First-principles data

- CH₃OH* → CH₃O* + H* step on iridium(111) carrying 2.5 preadsorbed N,N'-dimethylacetamidinate (Me-amd) ligands per nm², 1.61 nm² cell, Me-amd: N,N'-dimethylacetamidinate: RPBE//rev-vdW-DF2 (remark: it binds differently on the clean surface; the clean surface's cell may differ in width) energy of the transition state less that on the clean surface, both relative to the gas 0.11 eV
- the reaction SiH2I2* → SiH2I* + I* on Si-terminated C54-TiSi2(111) precovered with 3.7 N(CH3)2 per nm², 1.36 nm² cell: optB88-vdW//rev-vdW-DF2 (remark: the same calculation in rev-vdW-DF2 missed its lab check on clean surfaces' barriers; the layer rearranges into a higher form than its reference, and a lower one may exist; the clean surface was searched harder than the layer; it binds differently on the clean surface) energy of the transition state less that on the clean surface, both relative to the gas 0.24 eV